DFT results

At the transition-state theory on r2SCAN+rVV10 level, the reaction HfCpCl3 → Hf(C5H5)Cl2* + Cl* (HfCpCl3 = trichloro(cyclopentadienyl)hafnium) at a full inhibitor layer of acetylacetone (enol) (bound by Hacac → C5H7O2* + ½ H2; 2.5 per nm²) on bare (0001) face of ruthenium (1.57 nm² cell, gas at 10 Pa) (remark: not checked against measurements; from a constrained structure, not a true saddle; the inhibitors move aside, over an unknown barrier; the top may be a constrained point on the way into the layer; with estimated vibrations) shows a log10 of the prefactor of the reaction from the adsorbed state in s⁻¹ at 250 °C of 12.4 and a log10[k(250 °C)/s⁻¹] for the adsorbed precursor state reacting of 2.4.
According to ωB97X-D3(BJ), the transition state of the gas-phase reaction HfCp2Cl2 + SiH3NHSiH3 → Hf(N(SiH3)2)CpCl2 + CpH (singlet path; second reactant: a molecular model of an imide bridge; surface modeled: silicon nitride) has an imaginary-mode wavenumber (magnitude) of 1222 1/cm and a net Hirshfeld charge on the first reactant moiety of 0.10 e.